Computed values

## Mg5S2SeTe2 [R3m]
PET-OMat-S (machine-learned potential) results
lowest optical phonon at the zone centre (negative if imaginary): 27.33 cm⁻¹

## cesium tetrahydridoborate [F-43m]
r2SCAN results
calculated smallest direct gap: 6.088 eV

## zinc-blende Sn0.5Ge0.5, external pressure of 2 GPa
r2SCAN results
volume: 27.8 Å³ per atom

## Ga2AuTi [P4/mmm]
MACE-MPA-0 (machine-learned potential) results
shear modulus (Hill average): 49.84 GPa
Young's modulus (Hill average): 131.0 GPa
elastic constant C11: 166.3 GPa
elastic constant C12: 82.73 GPa
elastic constant C13: 92.69 GPa
elastic constant C33: 192.5 GPa

## Cu2MgGeSe4 [I-42m], -1.5% uniaxial strain parallel to [001]
evGW0@r2SCAN results
calculated band gap: 0.97 eV

## Ba2Mg2Al5Ga [C222]
LDA results
volume: 23.6 Å³ per atom

## NbZnPt2 [P4/mmm]
PBEsol results
volume: 15.2 Å³ per atom

## potassium metatantalate [Pm-3m], (110) plane strained biaxially by -1.5%
HSE06 results
calculated band gap: 3.49 eV
observed: KTaO3 (Pm-3m): band gap = 3.5 eV (n-type)